At the r²SCAN level, interstitial B at the Σ11 (113)[1-10] STGB in CaF2-type NiSi2 (most stable site, solute coverage of 1 atom per 0.72 nm²) shows a B solute charge from Bader analysis of -0.84 e and a V_Vor(B solute) of 11.9 Å³.